Calculated properties

## rhodium film strained to the in-plane lattice constant of bare cubic TaN(100)
r2SCAN+rVV10 results
remark: this method missed its lab check on wetting; includes a change of the substrate itself; a form with a torn or sheared substrate is lower; a soft, vacancy-free slab, unlike the real crystal; the slab's layers can slide, which moves energies by 0.2 eV
per-atom energy of added monolayer 3 with the unstrained bulk metal as zero: 0.09 eV

## pseudomorphic lead on molybdenum (100)
RPBE results
remark: the same calculation in r2SCAN+rVV10 missed its lab check on wetting; a layer relaxed to another structure in this method
per-atom energy of added monolayer 3 with the unstrained bulk metal as zero: 0.23 eV